DFT results

1. WTi$_3$O$_8$ [P2/m, no. 10]: HSEsol density of electronic states g(E) within roughly 0.4 eV on either side of the Fermi level 0.330 states/eV per atom
2. Sc$_2$AuAg$_3$ [P4mm, no. 99], In$_{\mathrm{Ag}}$ (next to 5 Ag and 5 Sc), 1 in 12: r2SCAN-L density of electronic states g(E) within roughly 0.4 eV on either side of the Fermi level 0.355 states/eV per atom
3. Mg$_4$YPt$_2$ [P4$_2$/mnm, no. 136], neutral Mg$_{\mathrm{Y}}$, 28-atom cell: GGA-PBEsol density of electronic states g(E) within roughly 0.4 eV on either side of the Fermi level 0.465 states/eV per atom
4. BiPTe [Pnma, no. 62]: LDA density of electronic states g(E) within roughly 0.4 eV on either side of the Fermi level 0.251 states/eV per atom